Simulation summary

GaP (space group F4̄3m) was studied in DFT-r2SCAN, where its Bader charge of Ga (on the site beside 4 P) equals 0.90 e and its Bader charge of P (on the site beside 4 Ga) equals -0.90 e.
Within LAK on r2SCAN geometries, an O atom (bonded to 2 Ga and 2 Zn; 3.78 Å from the defect) at an O vacancy holding one H (charge -1; as H on metal; the missing O was bonded to 2 In and 2 Zn; nearest metals In at 1.7 Å, Zn at 1.8 Å, In at 2.1 Å, Zn at 2.3 Å and Ga at 3.4 Å) in reduced-density amorphous InGaZnO₄ (ρ = 5.24 g cm⁻³) (remark: such values missed their lab check; a learned potential made the glass; it may ionize in a larger cell; metals trap two of the electrons, and in HSE06 such forms are almost never as stable as charge +1) is found to have a ¹⁷O NMR quadrupolar coupling parameter C_Q of -2.84 MHz.
Within scalar-relativistic PBE0, the Ca + Sr system (two neutral atoms in free space) (lowest electronic state found, head-on collision, by centre-of-mass energy) (remark: not checked against measurements) is found to have a classical turning point at 1 eV of 2.954 Å, a classical turning point at 3 eV of 2.303 Å, a classical turning point at 10 eV of 1.798 Å, a classical turning point at 30 eV of 1.442 Å, a classical turning point at 100 eV of 1.092 Å and a classical turning point at 300 eV of 0.818 Å.
a free-standing HfO₂ slab (parent phase: tetragonal P42/nmc, orientation: (110), cation layers: 6) (indexed on a 3.6 × 3.6 × 5.2 Å cell, with 1 HF taken up on each face per 26 Å² cell) was studied in one-shot HSE06 on r2SCAN+rVV10 orbitals and geometries (remark: not checked against measurements; it may have no barrier to the lower form; sensitive to the arrangement of H; only metastable; the k-mesh can miss a band edge), where its electron affinity E_vac − EC (bulk EC, avg. of both faces) equals 2.56 eV.